Computed values

compound, space group, case, method, remark, result
"Si–Ca pair (neutral atoms, isolated)", -, "lowest electronic state found, classical scattering, repulsive part of the potential, vs. center-of-mass energy", scalar-relativistic CCSD(T), not checked against measurements, transport cross section at 100 eV 3.36 Å²; transport cross section at 300 eV 1.85 Å²; transport cross section at 1000 eV 0.791 Å²; transport cross section at 3000 eV 0.344 Å²
InGaZnO4 in the amorphous phase, -, "O atom (bonded to 2 In, 1 Ga and 1 Zn; 3.65 Å from the defect) at interstitial H (charge -1; as a hydroxyl; nearest metals Zn at 2.4 Å, Ga at 2.5 Å, Ga at 2.5 Å, In at 2.7 Å and Zn at 3.2 Å)", r²SCAN, "such values missed their lab check; a learned potential made the glass; metals trap two of the electrons, and in HSE06 such forms are almost never as stable as charge +1; includes a lasting rearrangement of the glass", oxygen-17 quadrupolar coupling C_Q 1.82 MHz; electric-field-gradient (EFG) asymmetry η 0.26
Ru, P63/mmc, "adsorbed atomic F on the (0001) surface, unreconstructed, with the A step (close-packed, with a square microfacet), on the vicinal (01-19) surface with terraces 10.5 Å wide on average, between A and B steps in turn, one F per 8.1 Å of step, with F in the terrace's middle, in an hcp hollow, bonded to 3 Ru of the terrace", PBEsol, converged only to about 0.04 eV, ΔΦ relative to the clean surface 0.06 eV
reaction Mo((CH3)3CN)2(N(CH3)2)2* → Mo((CH3)3CN)2(CH3NCH2)(N(CH3)2)* + H* on Mo(110) precovered with 9.1 O per nm², -, simulation cell of 1.75 nm² in the surface plane, rev-vdW-DF2, "this method missed its lab check on clean surfaces' barriers; the layer rearranges into a higher form than its reference, and a lower one may exist; the barrier may be too high, as the path starts above the reactants' lowest state", activation barrier relative to the adsorbed reactant 0.59 eV